Computed values

triclinic Br8 H2 Rb1 U1 (P-1, no. 2) by r2SCAN+rVV10 shifted to the HSE06 gap -> lowest photon energy with direct absorption coefficient α_dir ≥ 1 μm⁻¹ 3.32 eV, calculated absorption edge offset above E_g 0.51 eV, lowest photon energy with direct absorption coefficient α_dir ≥ 10 μm⁻¹ 3.53 eV, optical absorption coefficient for vertical transitions at a wavelength of 589 nm 0.00 per μm, maximum theoretical PV efficiency for a 0.5-micrometer-thick absorber (direct absorption only) 2.3 %